Simulation summary

## AgCl in R3m, Cd on the Ag site (site 1 of 4), 1 in 16
PBEsol results
computed widest gap near the Fermi level: 0.804 eV
computed gap between filled and empty levels: 0.000 eV
experimental value: undoped AgCl (phase not stated): band gap 3.2 eV (50 K)

## InAlSb2 in Pm, neutral Al vacancy (site 1 of 3), 48-atom cell, from the pure elements
r2SCAN results
remark: doubtful
defect formation energy: 2.77 eV

## chalcopyrite CuGaSe2(110) slab in I-42d, 4.0 Å film
HSEsol results
computed band gap: 2.81 eV
experimental value: bulk CuGaSe2 (chalcopyrite, I-42d): band gap 1.67 eV

## MoO8TiV2 in Cmm2
r²SCAN+rVV10 results
density of states within about 0.4 eV of the Fermi level: 0.336 states/eV per atom
spin polarisation near the Fermi level: 93.56 %
largest spin moment on one atom: 1.307 μB